Computed values

Calculations on the (001) surface of orthorhombic CuSrO₂ (CuSrO2-terminated, with CuSrO2 beneath) with DFT-r2SCAN yield a calculated E_gap at the surface of 0.81 eV.
Calculations on the (103) surface of Ga₄InCuSe₈ (space group P4̄2m) (terminated by a half-occupied layer of CuIn, with 2 Se beneath) with r2SCAN+rVV10 yield a calculated E_gap at the surface of 0.00 eV.
Calculations on the (110) surface of Y2MnSe4 (space group Fd-3m) (ending in half a plane of YSe2 over YMnSe2) with r2SCAN+rVV10 yield a calculated E_gap at the surface of 0.58 eV.
Calculations on the (100) surface of La2W2O9 (space group P-1) (ending in half a plane of O over half a plane of O and O) with DFT-r2SCAN yield a calculated E_gap at the surface of 3.47 eV.
Calculations on the (111̄) surface of TiSi₂O₆ (space group C2/c) (O-terminated, with Si beneath) with DFT-r2SCAN yield a calculated E_gap at the surface of 3.46 eV.
With DFT-r2SCAN, we obtain for the (010) surface of CuWO3F2 (space group P21/m) (ending in half a plane of Cu over OF) a calculated E_gap at the surface of 1.31 eV.
With DFT-r2SCAN, we obtain for the (100) surface of palladium diphosphide (PdP₂) (space group C2/c) (P-terminated, with Pd beneath) a calculated E_gap at the surface of 0.00 eV.
With DFT-r2SCAN, we obtain for the (11-20) surface of ZnO (space group P63mc) (ending in ZnO over ZnO) a calculated E_gap at the surface of 1.16 eV.
With r2SCAN+U, we obtain for the (241̄) surface of WZn₂O₄ (space group C2/c) (terminated by a half-occupied layer of O, with Zn, ZnWO₂, a half-occupied layer of O and 2 O beneath) a calculated E_gap at the surface of 1.48 eV.
With r2SCAN+U, we obtain for the (010) surface of MoLa₃O₇ (space group P2₁2₁2₁) (O-terminated, with O (out of 3 O), a half-occupied layer of La₂Mo₂, 2 O (out of 3 O), La₄O₆, O, 3 O and La₂Mo₂ beneath) a calculated E_gap at the surface of 1.55 eV.
Calculations on the (001) surface of chromium difluoride dioxide (CrO₂F₂) (space group P2₁/c) (F-terminated, with O beneath) with r2SCAN+rVV10 yield a calculated E_gap at the surface of 2.75 eV.
Calculations on the (0001) surface of 1T-hafnium(IV) selenide (space group P3̄m1) (Se-terminated, with Hf beneath) with r2SCAN+rVV10 yield a calculated E_gap at the surface of 0.79 eV.